Pd12CuSn3 [P4/mmm] | r2SCAN+SOC | density of states within about 0.4 eV of the Fermi energy: 0.650 states/eV per atom